Within DFT (PBEsol), Ti3Fe3AsP2 (P-62m) is found to have a calculated VBM–CBM gap of 0.00 eV.